Computed values

formula & case & method & remark & E$_{B}$(Cl 2p3/2) (adsorbate-free surface E$_{vac}$ = 0, calibrated to one experimental line) [eV] \\
\hline
adsorbate-free wurtzite-type ZnO(10$\bar{1}$0) & Cl atom (bonded to 2 Zn of the surface; Cl-surface Zn 2.20 to 2.52 Å) of the adsorbed product of the step TiCl3* → TiCl2* + Cl* (earlier: TiCl4 dissociates at its bond to Cl), areal coverage of 0.75 per square nanometer & HSE06 ΔSCF on r2SCAN+rVV10 geometries & its lab check passed, but had no case like this; the product may have lower forms & 203.89 \\